{"formula": "rhombohedral ordered Mg0.75Zn0.25S", "sg": "R-3m", "xc": "PBEsol+D3", "computed direct gap Eg,dir [eV]": 2.150}
{"formula": "matlockite-type BiOI", "xc": "PBE+D3", "computed direct gap Eg,dir [eV]": 1.907, "measured": "smallest direct gap 1.94 eV (298 K, optical absorption)"}
{"formula": "monoclinic PtHfSSe3", "sg": "Pm", "case": "two-dimensional crystal, 2-layer slab", "xc": "HSEsol", "computed direct gap Eg,dir [eV]": 1.262}
{"formula": "AlBN2", "sg": "P3m1", "case": "(11-20) surface, 8.6 Å film", "xc": "DFT (PBEsol)", "computed direct gap Eg,dir [eV]": 2.700}